{"compound": "HfNiSn", "space_group": "P63/mmc", "method": "DFT (PBEsol)", "heat of formation [eV atom⁻¹]": -0.46}
{"compound": "zinc-blende BeSe", "method": "DFT (PBEsol)", "mean κ_lat (T = 300 K) [W/m-K]": 110.4, "lattice thermal conductivity (κ_xx + κ_yy + κ_zz)/3 at 300 K with one isotope per element [W/m-K]": 270.6}